MACE-MPA-0+D3(BJ) (machine-learned potential) gives ScSeF (C2/m) (+1.5% biaxial strain in the (001) plane) (remark: without LO-TO splitting) a highest zone-center phonon frequency of 345 cm-1.
DFT-HSE06 gives Nb2V3Al (R-3m) (-2.4% biaxial strain in the (11-20) plane) (remark: without LO-TO splitting) a highest zone-center phonon frequency of 486 cm-1.
DFT-PBEsol gives NbRh<sub>2</sub>Al<sub>3</sub> (P4/mmm) (biaxially strained by +1% in the (001) plane) (remark: without LO-TO splitting) a highest zone-center phonon frequency of 392 cm-1.
r2SCAN+D3(BJ) predicts that Lu<sub>2</sub>PbI<sub>2</sub> (R-3m) (remark: without LO-TO splitting) has a highest zone-center phonon frequency of 142 cm-1.